Q: What does r2SCAN+rVV10 give for orthorhombic Ba3SnO (Imma, #74)?
A: The nearest neighbours (Ba–O) is 2.72 Å and the nearest neighbours (Ba–Sn) is 3.67 Å.

Q: What does r2SCAN+rVV10 give for MgAl2I8 (C2/m)?
A: The nearest neighbours (Al–I) is 2.50 Å and the nearest neighbours (Mg–I) is 2.90 Å.

Q: What does DFT-r2SCAN give for tetragonal CaLa2SiN (P4/mmm, #123)?
A: The nearest neighbours (Ca–N) is 2.40 Å, the nearest neighbours (La–N) is 2.51 Å and the nearest neighbours (La–Si) is 3.47 Å.

Task: estimate the DFT-r2SCAN result for tetragonal BaIrZn2Ge (P4/mmm, #123).
Answer: nearest neighbours (Ir–Ge) 2.36 Å, nearest neighbours (Ir–Zn) 2.45 Å and nearest neighbours (Ba–Zn) 3.40 Å

Q: What does DFT-r2SCAN give for hexagonal DyZnGa (P6_3/mmc, #194)?
A: The nearest neighbours (Zn–Ga) is 2.51 Å and the nearest neighbours (Dy–Zn) is 3.10 Å.

Q: What does r2SCAN+rVV10 give for BaNiSi (P4/nmm)?
A: The nearest neighbours (Ni–Si) is 2.27 Å and the nearest neighbours (Ba–Si) is 3.34 Å.

Task: estimate the DFT-r2SCAN result for InGeF5 (Immm).
Answer: nearest neighbours (In–F) 2.05 Å and nearest neighbours (Ge–F) 2.07 Å

Q: What does r2SCAN+rVV10 give for La4SiTe2Se (P2/m)?
A: The nearest neighbours (La–Si) is 3.01 Å, the nearest neighbours (La–Se) is 3.08 Å and the nearest neighbours (La–Te) is 3.24 Å.